Q: What does PBEsol+D3 give for monoclinic Al5As4InP2 (Cm, No. 8)?
A: The hole conductivity effective mass (directional harmonic mean) is 0.250 m_e.

Task: estimate the r²SCAN result for monoclinic AgAlMo8Nb4Ti2 (C2/m, No. 12) (+1.6% [100] uniaxial strain).
Answer: lattice parameter a 15.18 Å, length of lattice vector b 4.489 Å, length of lattice vector c 7.778 Å, density 8.720 g/cm^3, avg. NN distance r_NN 2.723 Å and shortest center-to-vertex distance in the Al coordination polyhedron 2.762 Å

Q: What does MS0 give for hexagonal manganese diphosphide (P6/mmm, No. 191) (remark: not the ground state; doubtful: this method may have relaxed the cell to another structure than the given one)?
A: The net magnetic moment μ is 0.2 μB/atom.

Q: What does PET-OMat-S (machine-learned potential) give for orthorhombic Au2FeIn (Pmmm, No. 47)?
A: The cell volume per atom is 18 Å³/atom.